DFT results

formula	case	method	ionisation energy [eV]
Zr2SSe3	sheet	r2SCAN+rVV10	6.18
ordered W₀.₅Mo₀.₅Te₂	two-dimensional (2D) nanosheet, +2.4% biaxial strain in its plane	r2SCAN meta-GGA	5.07